Calculated properties

Crystal  Symmetry  Case  Functional  Transverse strain (along [010], at 11% compressive strain) [%]  Transverse strain (along [010], at 11.4% compressive strain) [%]  Transverse strain (along [010], at 12% compressive strain) [%]  Transverse strain (along [010], at 14% compressive strain) [%]
Al3Sc  Pm-3m, no. 221  L1₂ structure, uniaxial-stress compression along [100]  r²SCAN  3.4  3.6  4.1  6.6